Simulation summary

MgNbGa2 intermetallic (P4/mmm, #123) | LDA | ΔHf: -0.21 eV/atom
Ta3NbAs2P2 (Cm, #8) | PET-MAD-S 1.6 (machine-learned potential) | S-wave velocity of the polycrystalline material: 3.096 km s⁻¹ | Debye temperature from elastic constants: 400.8 K
HfAg2 intermetallic (P4/nmm, #129) | PBEsol (remark: doubtful) | average DOS within approximately ±0.2 eV of the Fermi level: 0.361 states/eV per atom
Zn3PI3 (Pm, #6), uniaxial strain ε = -2.4% along [100] | LDA | E_strain: 3.566 meV/atom | uniaxial stress (+ tensile, − compressive): -1.723 GPa
GaBiSSe3 (P1, #1) | LDA (remark: doubtful) | electron effective mass: 0.29 m_0
wurtzite zinc(II) oxide (P6_3mc, #186), +1.2% isotropic strain within the (10-10) plane | r2SCAN | E_strain: 2.046 meV/atom | mean in-plane stress σ∥ (positive = tensile): 2.316 GPa
PtMnSe4 (platinum manganese selenide) (P2/m, #10) | HSE06 (remark: not the ground state) | magnetic moment: 0.50 Bohr magnetons per atom
MgLaY intermetallic (I4mm, #107) | r2SCAN | calculated bandgap energy: 0.00 eV
Sr2GaNbO6 (I4/m) | LDA (remark: doubtful) | electron effective mass: 1.46 m_0
NbRu2Pt intermetallic (P4/mmm, #123), under +1.12% shear between [100] and [001] | MS-PBEl | calculated bandgap energy: 0.00 eV
HfZrS4 (C2/m), -3% uniaxial strain along [010] | PET-MAD-S 1.6+D3(BJ) (machine-learned potential) | E_strain: 8.959 meV/atom | uniaxial stress (+ tensile, − compressive): -4.171 GPa
CuZnIn2 intermetallic (P6_3/mmc, #194) | PET-OMAD-S (machine-learned potential) | c44: 1.57 GPa | isotropic Poisson ratio (VRH): 0.442
ordered Ge0.75Si0.25 (P3m1, #156), -1% isotropic strain within the (0001) plane | r2SCAN | calculated bandgap energy: 0.37 eV
RbK3Na2As2 (rubidium potassium sodium arsenide) (P3m1, #156), uniaxial strain ε = -3% along [11-20] | PBEsol | min. optical phonon freq. at Γ (imag. as negative): 49.44 cm^-1
Ta3NbRu2 (Amm2) | PBEsol | average DOS within approximately ±0.4 eV of the Fermi level: 0.816 states/eV per atom | VRH shear modulus G: 72.93 GPa | Young's modulus (Voigt–Reuss–Hill average): 199.3 GPa | maximum phonon frequency at Γ (simulation cell): 231.1 cm^-1 | E_mix (ref. Ta2Ru and Nb2Ru, both I4/mmm): -1.889 meV/atom | isotropic Poisson ratio (VRH): 0.366
cesium hexafluoroniobate (CsNbF6) (R-3m, #166) | PBEsol | min. optical phonon freq. at Γ (imag. as negative): -44.82 cm^-1 | mean electronic dielectric constant ε∞: 2.142 | direction-averaged n(0): 1.464 | optical birefringence (extraordinary minus ordinary): 0.008
ordered RuGe0.25Si0.75 (R3, #146) | PBEsol | ΔHf: -0.60 eV/atom
RbNa2TeH (P4/mmm, #123) | PBEsol | average volume per atom: 26.2 Å3/atom
Ni3Sn4 intermetallic (C2/m, #12), P = 20 GPa | PBEsol | average DOS within approximately ±0.2 eV of the Fermi level: 0.339 states/eV per atom
LuCoBN (P4/nmm) | PBEsol | average DOS within approximately ±0.2 eV of the Fermi level: 0.249 states/eV per atom | VRH shear modulus G: 127.6 GPa | Young's modulus (Voigt–Reuss–Hill average): 321.1 GPa | c11: 346.8 GPa | c12: 163.6 GPa | c13: 136.4 GPa
Ta3In3Al2 intermetallic (P-62m, #189) | optB88-vdW | calculated bandgap energy: 0.00 eV
zincblende cadmium selenide (F-43m, #216), uniaxial strain ε = -1% along [110] | r2SCAN | E_strain: 0.452 meV/atom | uniaxial stress (+ tensile, − compressive): -0.440 GPa
Hf2TiGeC4 (P3m1, #156) | HSE06 | calculated min. direct gap: 1.911 eV
ordered Ta0.75Nb0.25As (C2, #5) | PBEsol | bulk elastic modulus: 188 GPa